crystal & space group & system & theory & remark & result \\
\hline
Cd$_{2}$HgZn$_{2}$Se$_{5}$ & Cm & - & PBEsol & - & conduction-band effective mass 0.05 m0 \\
Ti$_{4}$AlCN$_{2}$ & P3m1 & Mn$_{\mathrm{Ti}}$ center (site 6 of 8), 12.5% Mn-doped & revPBE & doubtful & average DOS within approximately ±0.4 eV of the Fermi level 0.481 states/eV per atom \\
InGaAlAs$_{3}$ & - & thin (100)-oriented layer, ~8 Å thick ({100} of the parent tetragonal lattice) & HSE06@PBE & - & calculated bandgap energy 1.6 eV \\
IrCoNiSi$_{6}$ & I4mm & (100) surface, film thickness 5.7 Å & PBE & doubtful: it includes the strain energy of another functional's geometry & surface energy per unit area 1.5 J/m2 \\
Fe$_{2}$ZnGe & P4/mmm & - & PBE & - & unit-cell parameter a 2.903 Å; c-axis length 5.769 Å; ρ 8.529 g/cm³; nearest-neighbor distance averaged over all atoms 2.480 Å; average nearest-neighbor distance around Fe (CN = 14) 2.676 Å \\
NiTi$_{2}$ & Fm-3m & - & PBEsol & - & unit-cell parameter a 5.769 Å \\
SnGe$_{4}$C & P3m1 & (11-20) surface, film thickness 3.9 Å & PBE & - & surface energy per unit area 0.3 J/m2 \\
Sb & - & (11-20) film, about 11 Å thick, with Bi for the outermost Sb & HSEsol & doubtful: the step to a band edge, which was taken from another method's bands, may not hold here & calculated bandgap energy 0.0 eV \\
NaPb & P4/mmm & (110) surface, film thickness 7.1 Å & MACE-MPA-0 (machine-learned potential) & - & surface energy per unit area 0.3 J/m2 \\
MgZn4S5 & I-4 & (100) surface, 12.8 Å film & MACE-MPA-0 (machine-learned potential) & - & surface energy per unit area 0.8 J/m2 \\
CdHg3I3Br5 & Pmm2 & - & PBE+D3(BJ) & - & average volume per atom 36 Å³ per atom \\
NbPt$_{2}$ & Immm & (110) surface, film thickness 9.1 Å & PBEsol & - & average DOS within approximately ±0.2 eV of the Fermi level 0.626 states/eV per atom \\
ScIn2Cu3O6 & C2/m & - & LDA & - & excess enthalpy over a mechanical mixture of R-3m ScCuO$_{2}$ and R-3m InCuO$_{2}$ 25.36 meV/atom \\
Al$_{3}$AsSb$_{2}$ & P3m1 & Sb$_{\mathrm{As}}^{0}$ center (site 2 of 2), 48 atoms per supercell, pure elements as reference & PBE & doubtful & formation energy E$_{f}$ 0.5 eV \\
RbCd$_{4}$As$_{3}$ & C2/m & - & SCAN & doubtful & average DOS within approximately ±0.4 eV of the Fermi level 0.053 states/eV per atom \\
GePtS$_{2}$Se$_{2}$ & - & I$_{\mathrm{Se}}$ center in a sheet, 1 of 12 replaced & r2SCAN & doubtful: it includes the strain energy of another functional's geometry & ΔE$_{sub}$ 0.9 eV \\
indium & - & thin (110)-oriented layer, thickness of about 13 Å, with substitution of the outermost In by Ag & PW91 & - & work function 4.2 eV \\
VNbC$_{2}$ & P-6 & - & PET-OMAD-S (machine-learned potential) & - & G$_{H}$ 104.7 GPa; E$_{Hill}$ 276.0 GPa; elastic stiffness coefficient c$_{11}$ 371.2 GPa; elastic stiffness coefficient c$_{12}$ 209.3 GPa; elastic stiffness coefficient c$_{13}$ 141.8 GPa; elastic stiffness coefficient c$_{33}$ 556.5 GPa \\
W$_{2}$MoNbS$_{8}$ & P-6m2 & Sb$_{\mathrm{W}}$ center, 1 of 6 replaced & PBE & - & average DOS within approximately ±0.4 eV of the Fermi level 0.263 states/eV per atom \\
zirconium dioxide & - & thin (100)-oriented layer, thickness of about 8 Å, with substitution of the outermost O by Se & PBE0@PBE & - & calculated E$_{g}$ (direct) 4.064 eV \\
Ga$_{2}$AlAsSb$_{2}$ & P3m1 & Cd$_{\mathrm{Al}}$ center, 1 of 4 replaced & r2SCAN & - & calculated HOMO-LUMO gap 0.000 eV \\
Ti$_{2}$PtNiSi$_{2}$ & P2$_{1}$/m & - & PBEsol & - & unit-cell parameter a 6.205 Å; unit-cell edge length b 3.704 Å; c-axis length 7.133 Å; ρ 8.218 g/cm³; nearest-neighbor distance averaged over all atoms 2.399 Å; conventional unit-cell parameter β 90.37 ° \\
Sc2GaN3 & Immm & - & SevenNet-0+D3(BJ) (machine-learned potential) & - & average volume per atom 11 Å³ per atom \\
Sc$_{2}$In$_{2}$AlN$_{5}$ & Imm2 & - & optB88-vdW & doubtful: it includes the strain energy of another functional's geometry & ΔE$_{f}$ -1.0 eV/atom \\